{"formula": "GaPdSc2", "sg": "Fm-3m, cubic", "xc": "r2SCAN", "Sc 3d projected DOS at the Fermi level (states/eV per Sc atom)": 0.64, "Pd 4d projected DOS at the Fermi level (states/eV per Pd atom)": 0.36, "Ga 4s projected DOS at the Fermi level (states/eV per Ga atom)": 0.021, "Ga 4p projected DOS at the Fermi level (states/eV per Ga atom)": 0.58}
{"formula": "Ir7Rh", "sg": "Fm-3m, cubic", "xc": "r2SCAN", "perceptual lightness L*": 89, "a*": 1, "b* (CIELAB color)": -1, "metric chroma C*ab": 1}
{"formula": "ZrHfB3", "sg": "Cmcm, orthorhombic", "xc": "r2SCAN", "ΔEf [eV/atom]": -0.95}
{"formula": "FeCdRbCl5", "sg": "C2/c, monoclinic", "xc": "r2SCAN+U+rVV10", "magnetization M [μB/atom]": 0.00}
{"formula": "Y2NiIr4Ga3", "sg": "P-4m2", "xc": "r2SCAN", "Y-site Vzz [×10²¹ V/m²]": 2.58, "EFG asymmetry parameter η at the Y site": 0.66, "Ni-site Vzz [×10²¹ V/m²]": 2.69, "EFG asymmetry parameter η at the Ni site": 0.00, "absolute value of the nuclear quadrupole coupling constant of nickel [MHz]": 10.6, "highest NQR transition frequency for Ni [MHz]": 5.28}
{"formula": "C14H20ClIrN2S", "sg": "P-1", "xc": "r2SCAN+rVV10", "electron effective mass along a direction 2° from [110] [mₑ]": 27}
{"formula": "Sc4C2AsS", "sg": "P-6m2, hexagonal", "xc": "r2SCAN", "mean energy of the filled arsenic 4p states measured from the Fermi level [eV]": -2.53, "3p-projected electron count per S site in the occupied bands": 4.8, "mean energy of the filled sulfur 3p states measured from the Fermi level [eV]": -3.78}
{"formula": "CdMgLi2As2", "sg": "P-4m2, tetragonal", "xc": "r2SCAN shifted to the HSE06 gap", "theoretical absorption onset relative to the band gap [eV]": 0.06, "lowest photon energy with direct absorption coefficient α_dir ≥ 10 μm⁻¹ [eV]": 2.65, "absorption coefficient at 589 nm from direct transitions [per μm]": 4.7, "photovoltaic efficiency limit of a 0.5 μm film from direct optical transitions [%]": 28.5}
{"formula": "CuPtCa3", "sg": "Pmmn, orthorhombic", "xc": "r2SCAN", "avg. Bader vol. (Ca) [Å^3]": 16.5, "avg. Bader vol. (Pt) [Å^3]": 41.9, "avg. Bader vol. (Cu) [Å^3]": 37.1}
{"formula": "Ca3Mn2Cu2As4", "sg": "P-3m1", "xc": "r2SCAN", "V/N [Å^3/atom]": 20.6}
{"formula": "CrTi2Te4", "sg": "C2/m", "xc": "r2SCAN", "remark": "metallic, and in good metals electrons carry most of the heat", "Pugh's ratio B/G": 1.56, "longitudinal sound velocity [km/s]": 3.94, "S-wave velocity VS [km/s]": 2.32, "mean sound speed [km/s]": 2.57, "Debye temperature (ΘD) [K]": 260, "lower limit of lattice thermal conductivity [W m⁻¹ K⁻¹]": 0.55}
{"formula": "C14H12CuN6O2S2", "sg": "P-1, triclinic", "xc": "r2SCAN+rVV10", "dNN(N–H) [Å]": 1.02, "dNN(C–H) [Å]": 1.08, "dNN(C–N) [Å]": 1.18, "dNN(C–O) [Å]": 1.26, "dNN(C–S) [Å]": 1.63, "dNN(Cu–N) [Å]": 1.94}